DFT results

* Nb3C2 [Immm], (010) surface: the study of adsorption in HSE06 (starting from r2SCAN's structures) hybrid-DFT (HSE06) adsorption energy for *H -1.12 eV, hybrid-DFT (HSE06) adsorption energy for *Cl -2.59 eV, E_ads(H) − E_ads(Cl) (HSE06) 1.47 eV